Calculated properties

HISS run on O vacancy in the vicinity of the a-SiO2/a-Al2O3 interface, a-SiO2 side, 5.9 Å from interface 1, site with 2 Si nearest neighbors (remark: one site in one model; not converged with the cell's size; the same calculation in HSE06 missed its lab check) finished: Et − Ev (+2/+1), a-Al2O3 = 2.99 eV, Et − Ev (+1/0), a-Al2O3 = 3.26 eV, Et − Ev (0/-1), a-Al2O3 = 6.28 eV
LAK on r2SCAN geometries run on amorphous In-Ga-Zn-O (In:Ga:Zn = 3:1:2), In atom (neighbours O at 2.03, 2.05, 2.17, 2.19 and 2.43 Å; H at 2.31 Å; nearest metal Zn at 2.91 Å; 2.31 Å from the defect) at interstitial H (charge 0; as H on metal; nearest metals Zn at 1.8 Å, In at 2.3 Å, In at 2.8 Å, Zn at 3.0 Å and Ga at 3.1 Å) (remark: a learned potential made the glass; the structure isn't a minimum in HSE06; the isotropic part lacks core polarization; this form is never the stable one in HSE06) finished: Fermi contact term for ¹¹⁵In = -133 MHz, ¹¹⁵In hyperfine coupling tensor principal component (smallest in magnitude) = -123 MHz, A_mid(¹¹⁵In) (hyperfine principal value of intermediate magnitude) = -136 MHz, ¹¹⁵In hyperfine interaction along the principal axis of strongest coupling = -140 MHz
harmonic transition-state theory on rev-vdW-DF2 run on the reaction TiNBr* → TiBr* + N* on N/Ti-terminated TiN(100) (remark: this method missed its lab check on barriers; the saddle has no imaginary mode on a rigid slab) finished: 200 °C forward rate constant, log10(k/s⁻¹) = -20.6, 300 °C forward rate constant, log10(k/s⁻¹) = -14.9, 400 °C forward rate constant, log10(k/s⁻¹) = -10.9, log10 of the reverse rate coefficient in s⁻¹ per surface site at 300 °C, for unit coverages of the reacting species = 11.0
optB88-vdW//rev-vdW-DF2 run on SiClF on Si-terminated Mo5Si3(110) (remark: the same calculation in rev-vdW-DF2 missed its lab check) finished: formation energy (gas-phase reference states: HF, SiH4, HCl, H2) = -3.09 eV
transition-state theory on r2SCAN+rVV10 run on bare C54-TiSi2(001), tetrakis(ethylmethylamido)hafnium adsorbed, 1.57 nm² cell, gas at 10 Pa (remark: not checked against measurements; includes a rearrangement of the surface; the slab has a lower form) finished: base-10 logarithm of the equilibrium fractional coverage of the intact adsorbate at 250 °C, without reactions = 0.0
HSE06 run on monoclinic hafnium dioxide (space group No. 14), Ru atom occupying a Hf lattice site (Ru_Hf), charge +1, spin 3/2, about C1 symmetry, nucleus: O with 1 Ru at 1.93 Å and 2 Hf at 2.11 Å, 1.93 Å from the atom with the most spin finished: Np↑ − Np↓ in the atom's PAW sphere = 0.064 electrons
CCSD(T)//ωB97X-D3(BJ) run on gaseous OsCp, name: (cyclopentadienyl)osmium (remark: a structure keeps a stray imaginary mode) finished: vertical IE = 6.16 eV
transition-state theory on CCSD(T)//PBE0-D3(BJ) run on gas-phase reaction TaBr5 + SiH4 → TaHBr4 + SiH3Br (remark: not checked against measurements) finished: log10 of the rate per molecule in s⁻¹ at a co-reactant partial pressure of 100 Pa and 200 °C = -5.2, log10 of the rate per molecule in s⁻¹ at a co-reactant partial pressure of 100 Pa and 300 °C = -3.8, log10 of the rate per molecule in s⁻¹ at a co-reactant partial pressure of 100 Pa and 400 °C = -2.8
BEEF-vdW on rescaled rev-vdW-DF2 geometries run on Si in place of one Mo atom 2.3 Å below the Mo/Si-terminated tetragonal MoSi2(110) surface, Si relaxes off the site (remark: the same calculation in rev-vdW-DF2 missed its lab check on pure metals; metastable, as a structure with a displaced host atom lies lower) finished: formation energy of substitutional Si on the Mo site (referenced to the elemental solids) = 3.75 eV, energy of the impurity at this site relative to the same kind of site 4.6 Å deep (negative means more stable here) = -0.87 eV
r2SCAN with half a core hole run on a-InGaZnO4 obtained at a quenching rate of 3 K ps⁻¹, O atom (of a hydroxyl; neighbours In at 2.12 Å (which has 6 O), In at 2.14 Å (6 O); H at 0.980 Å; 0.98 Å from the defect) at interstitial H (charge +1; as a hydroxyl; nearest metals Ga at 2.5 Å, Ga at 2.5 Å, In at 2.7 Å, In at 2.7 Å and In at 3.0 Å), smeared by 1 eV, energy axis anchored to the peak position measured for ZnO (remark: such values missed their lab check; a learned potential made the glass) finished: O K-edge onset energy (σ = 0.25 Mb) = 533.58 eV, O K-edge absorption centroid position in the 528–548 eV window = 540.08 eV, oxygen K-edge absorption peak energy (1st of 2 peaks) = 535.1 eV, O K-edge absorption peak energy (2nd of 2 peaks) = 539.8 eV
r2SCAN-D4//ωB97X-D3(BJ) run on gaseous TaMeCl2⁻, doublet, anion of: dichloro(methyl)tantalum (remark: a ground state's spin is unsure) finished: quartet-state electronic energy with respect to the doublet state = -0.04 eV
r2SCAN+rVV10 run on 2×1 reconstruction of the clean Si(001) surface, reaction SiH4(g) → SiH3* + H* (dissociative adsorption; SiH3 goes to the P atom and H to the Si atom) at the two atoms of one dimer (bare Si and bare P), 2.36 nm² supercell finished: transition-state interatomic distance of the Si–P bond made in the reaction = 2.73 Å, transition-state interatomic distance of the H–Si bond made in the reaction = 1.60 Å, d(Si–H) at the TS (bond cleaved) = 1.73 Å, lower bound on ν_imag at the transition state = 181 cm^-1
PBEsol (partly with r2SCAN force constants) + T-matrix and Boltzmann transport run on β-trisilicon tetranitride, Sb atom occupying a Si lattice site (Sb_Si), 1×10²⁰ cm⁻³ of defects in the +1 charge state, neglecting phonon-carrier scattering (remark: the same calculation in r2SCAN missed its lab check on dopants that give free carriers; the defect's scattering is probably a little low; this method makes the pure crystal's conductivity far too high) finished: average phonon-defect scattering rate at 2 THz = 4.2 ns⁻¹, average phonon-defect scattering rate at 3 THz = 73 ns⁻¹, average phonon-defect scattering rate at 4 THz = 360 ns⁻¹, average phonon-defect scattering rate at 6 THz = 130 ns⁻¹, average phonon-defect scattering rate at 8 THz = 130 ns⁻¹, average phonon-defect scattering rate at 12 THz = 110 ns⁻¹
r2SCAN+rVV10 run on one CO molecule on freestanding O-doped porous graphene (pore of one missing six-atom ring, 6 substitutional O atoms at the rim) (remark: r2SCAN+rVV10 missed its lab check on the few such cases measured) finished: ETS − E_sheet − E_gas for permeation = 0.017 eV, physical adsorption energy (negative = energetically favorable) = -0.146 eV, permeation barrier from the physisorbed state = 0.163 eV
r²SCAN run on amorphous In-Ga-Zn-O (In:Ga:Zn = 2:1:1), Zn atom (bonded to 4 O; 3.45 Å from the defect) at interstitial H (charge -1; as H on metal; nearest metals In at 1.8 Å, Ga at 2.4 Å, In at 2.6 Å, In at 3.2 Å and Zn at 3.4 Å) (remark: not checked against measurements; a learned potential made the glass; usually not the lowest form at this charge; includes a lasting rearrangement of the glass; without the cell's charged background, about 0.2 eV higher per unit of positive charge; with the core hole its sign may differ) finished: Zn 1s XPS binding energy shift (initial-state approximation) referenced to the mean of all Zn sites in the defect-free film = 0.05 eV, defect-induced initial-state shift in the Zn 1s binding energy of the same atom = -0.03 eV
HSE06 run on diamond cubic elemental silicon (space group No. 227), interstitial Ta atom (Ta_i), charge +1, spin 1, about C3v symmetry, nucleus: Ta with 10 Si at 2.44 to 2.81 Å, part of the defect and with the most spin (remark: the ground state is unsure; sensitive to the k-mesh) finished: net spin within the atom's Voronoi cell = 0.745 electrons, spin-up minus spin-down s occupation in the atom's PAW sphere = 0.110 electrons, Np↑ − Np↓ in the atom's PAW sphere = 0.001 electrons, Nd↑ − Nd↓ in the atom's PAW sphere = 0.611 electrons, f-orbital spin population in the atom's PAW sphere = -0.001 electrons
r2SCAN+rVV10//rev-vdW-DF2 run on the reaction SiH2F2* → SiHF2* + H* on Co/Si-terminated CoSi(100) (remark: the same calculation in rev-vdW-DF2 missed its lab check; it probably has a faster way to split; the slab's lower magnetic state isn't used) finished: activation barrier relative to the adsorbed reactant = 0.25 eV, TS energy vs. gas-phase reactant = -1.20 eV
r²SCAN run on corundum-type gallia, interstitial Cu atom (Cu_i) finished: r_min(Cu–O), charge state q = +3 = 1.97 Å, r_min(Cu–O), charge state q = +2 = 1.97 Å, r_min(Cu–O), charge state q = +1 = 2.05 Å
HSE06 run on normal Si-Si bond near the interface between nitrided SiO2 and Si(001), 1.2 Å into the Si from interface 1, total charge 0, reaction: Si-Si + H2S → Si-SH + H-Si (remark: one path at one site in one model; not checked against measurements) finished: relative energy of the initial state (zero: separated neutral site and H2S gas molecule) = 0.16 eV, ETS relative to neutral site + H2S(g) = 2.24 eV, final-state energy relative to the isolated neutral site and gas-phase H2S = 1.18 eV
r2SCAN-D4/SMD//B3LYP-D4 run on the aqueous reaction CH3C(O)OOH + SiF2(OH)(SiH3) → CH3COOH + SiF2(OH)(OSiH3), undissociated molecules at 1 mol/L in pure water, no explicit solvent (remark: checked against only a few measurements) finished: Gibbs free energy of reaction at 25 °C = -524.1 kJ/mol
HSE06 run on zincblende Si0.5Ge0.5, defect pair of a Si vacancy defect and an interstitial H atom (v_Si–H_i), an ordered alloy, charge -1, spin 1, about C3v symmetry, nucleus: Si with 4 Ge at 2.40 Å, 2.4 Å from the atom with the most spin, mean of 3 alike finished: net spin within the atom's Voronoi cell = 0.026 electrons, Np↑ − Np↓ in the atom's PAW sphere = 0.004 electrons, Nd↑ − Nd↓ in the atom's PAW sphere = 0.002 electrons
r2SCAN+rVV10//rev-vdW-DF2 run on the reaction CHC* → C2* + H* on Mo(110) precovered with 14.3 O per nm², 1.12 nm² cell (remark: not checked against measurements; the surface itself rearranges; the layer rearranges into a higher form than its reference, and a lower one may exist; an adsorbed atom has sunk below the surface; the search may have missed a lower arrangement of the layer) finished: reaction energy relative to isolated adsorbed species, without coadsorbate interactions = 0.47 eV
r²SCAN run on interstitial hydrogen near the interface between amorphous Al2O3 and the underlying amorphous In3GaZn2O8, 3.2 Å from interface 1 on the amorphous Al2O3 side, bonded to 1 O when charged +1 and to 2 Al + 1 Zn when charged -1, EF at the valence-band top of amorphous In3GaZn2O8, relative to molecular H2 (remark: one site in one model; not checked against measurements) finished: ΔEf, charge state +1 = -1.98 eV, ΔEf, charge state 0 = 2.43 eV
LC-ωPBE-D3(BJ)/SMD//B3LYP-D4 run on the aqueous oxidation of the Si-Ge bond of Si(GeH3)(OH)2-GeH3 (a cluster model of SiGe) by peracetic acid, 3 further explicit waters, etchant at 1 mol/L, multistep oxidation (remark: this method missed its lab check) finished: relative Gibbs energy of the pre-reactive complex (25 °C, separated reactants as zero) = 16.6 kJ/mol, ΔG(separated reactants → TS1) for Si-O formation with 2 H transfers at 25 °C = 74.7 kJ/mol, free energy ΔG of the reaction intermediate referenced to infinitely separated reactants (adduct, 25 °C) = 72.5 kJ/mol, Gibbs free energy of TS2 (Ge–O bond formation, Si–Ge and O–O bond cleavage) relative to the separated reactants at 25 °C = 85.7 kJ/mol, product-complex free energy at 25 °C, referenced to the free reactants = -452.8 kJ/mol
r2SCAN+rVV10 with HSE06 band edges run on 3R-molybdenum(IV) sulfide, interstitial Ru atom (Ru_i) (remark: a lower state may be missing) finished: max. stable charge state q = 2 e
transition-state theory on optB88-vdW//r2SCAN+rVV10 run on bare Ru(0001), HfI4 adsorbed on a full inhibitor layer of acetylacetone (enol) (bound by Hacac → C5H7O2* + ½ H2; 2.5 per nm²), less one molecule per cell,, 1.57 nm² cell, gas at 10 Pa (remark: not checked against measurements; with estimated vibrations) finished: base-10 logarithm of the equilibrium fractional coverage of the intact adsorbate at 250 °C, without reactions = 0.0
PBEsol ΔSCF on r2SCAN+rVV10 geometries run on pristine Cu(111), O atom (bonded to O, and to 2 Cu of the surface; one of 2 alike) of intact adsorbed O2, coverage 1.14 × 10¹⁴ cm⁻² (remark: not checked against measurements) finished: O 1s chemical shift from oxygen bonded to 2 H in the free H2O molecule, vacuum-referenced by adding the adsorbate-free surface's work function = -4.51 eV
r2SCAN+rVV10 run on TiO2:In,Li (rutile, 2 In_Ti + 2 Li_i in 8 f.u.), most stable configuration found, cell and ions fully relaxed, C2 symmetry, ideal rutile axes (a ≤ b) (remark: this method missed its lab check; the cell is polar, so this may be a frozen ferroelectric's response; undoped rutile TiO2 comes out much too soft) finished: frequency of the a-polarised soft phonon = 198 cm^-1, soft-mode wavenumber along b = 198 cm^-1, soft-mode frequency (E ∥ c) = 73 cm^-1, soft-mode share of the a-axis lattice permittivity = 0.28, relative contribution of the soft mode to the lattice dielectric constant along b = 0.44, fractional soft-mode contribution to ε_ion along c = 0.18
PBE0-D3(BJ) on r2SCAN+rVV10 geometries run on amorphous hydrogenated silicon carbonitride (a-SiCN:H) containing 39 at.% hydrogen (Si36N22C28H54 model), reaction Si-C + NH3 → Si-NH2 + H-C of one molecule with one Si-C bond, local environment of one typical 1.85 Å bond: 1 H, 1 N and 2 C around the attacked Si, 1 H and 3 Si around the departing C, with angles of 106°, 110° and 116° to the bond at the latter (remark: not checked against measurements; the glass is a bond-switching model) finished: insertion energy of the intact molecule from the gas phase to a site beside the bond in the empty glass = -0.36 eV
r2SCAN+rVV10//rev-vdW-DF2 run on reaction NiCp2* + H* → Ni(Cp)* + CpH* on Si-terminated NiSi2(111) (remark: the same calculation in rev-vdW-DF2 missed its lab check; the path may rise further; only an estimate, as no saddle converged) finished: activation energy Ea (reference: reactants adsorbed separately) = 0.55 eV
r2SCAN + SOC run on cuprostibite (dicopper antimonide), structure optimized with r2SCAN finished: mean Fermi velocity vF = 9.96 ×10⁵ m/s
PBEsol + Landauer transport run on Ti substituting for Cu at the (211) twin boundary in θ-CuAl2, 2.71 solutes per nm² of boundary (remark: the same calculation in r2SCAN missed its lab check on pure metals' clean boundaries; may include another fault beside the boundary; a lower, rearranged form isn't counted; the solute changed the boundary's structure; may not be converged) finished: ΔRA relative to the clean boundary = 0.244 fΩ m², RA product = 1.11 fΩ m², mean electron reflection probability = 52.3 %, Landauer G/A = 0.4708 ×10¹⁵ S/m²